Calculated properties

We ran r²SCAN on RbLi5H4At2 (space group C222) and found that its average volume per atom is 18.6 Å^3/atom.